DFT results

Within an optimally tuned hybrid (PBE-based), TbMgAlTe4 in Pnma (remark: 4f levels left out) is found to have a computed lowest direct band gap minus fundamental band gap from the optimally tuned hybrid of 0.00 eV, a tuned fraction of short-range exact exchange of 38.5 % and a quadratic spread of the Wannier function used to tune the functional of 3.07 Å².
Within an optimally tuned hybrid (PBE-based, with a spin-orbit correction), orthorhombic Au$_{2}$BaGeSe$_{4}$ in I222 is found to have a computed lowest direct band gap minus fundamental band gap from the optimally tuned hybrid of 0.00 eV.
Within an optimally tuned hybrid (PBE-based), C7N2S2F5 in C2/c is found to have a computed lowest direct band gap minus fundamental band gap from the optimally tuned hybrid of 0.00 eV, a tuned fraction of short-range exact exchange of 38.8 % and a quadratic spread of the Wannier function used to tune the functional of 6.17 Å².
Within an optimally tuned hybrid (PBE-based, with a spin-orbit correction), BaAgCuGeS4 in I-4 is found to have a computed lowest direct band gap minus fundamental band gap from the optimally tuned hybrid of 0.24 eV.
rhombohedral Mg$_{3}$SiTe in R$\bar{3}$m was studied in an optimally tuned hybrid (PBE-based, with a spin-orbit correction), where its computed lowest direct band gap minus fundamental band gap from the optimally tuned hybrid equals 0.76 eV.
Within an optimally tuned hybrid (PBE-based, with a spin-orbit correction), tetragonal In$_{2}$ZnSiAs$_{4}$ in I$\bar{4}$ is found to have a computed lowest direct band gap minus fundamental band gap from the optimally tuned hybrid of 0.00 eV.
Within an optimally tuned hybrid (PBE-based, with a spin-orbit correction), trigonal K$_{2}$SbOF$_{5}$ in P3$_{1}$ is found to have a computed lowest direct band gap minus fundamental band gap from the optimally tuned hybrid of 0.00 eV.
orthorhombic Bi$_{2}$SiO$_{5}$ in Cmc2$_{1}$ was studied in an optimally tuned hybrid (PBE-based, with a spin-orbit correction), where its computed lowest direct band gap minus fundamental band gap from the optimally tuned hybrid equals 0.06 eV.
monoclinic ScH$_{2}$I in P2$_{1}$/c was studied in an optimally tuned hybrid (PBE-based, with a spin-orbit correction), where its computed lowest direct band gap minus fundamental band gap from the optimally tuned hybrid equals 0.20 eV.
monoclinic magnesium zirconium oxide (Mg$_{2}$ZrO$_{4}$) in C2/m was studied in an optimally tuned hybrid (PBE-based, with a spin-orbit correction), where its computed lowest direct band gap minus fundamental band gap from the optimally tuned hybrid equals 0.00 eV.
Within an optimally tuned hybrid (PBE-based, with a spin-orbit correction), tetragonal lithium thallium cadmium telluride (LiTlCd$_{2}$Te$_{4}$) in I$\bar{4}$2m is found to have a computed lowest direct band gap minus fundamental band gap from the optimally tuned hybrid of 0.00 eV.
Within an optimally tuned hybrid (PBE-based, with a spin-orbit correction), TaO(AsO4) in C2/c is found to have a computed lowest direct band gap minus fundamental band gap from the optimally tuned hybrid of 0.02 eV.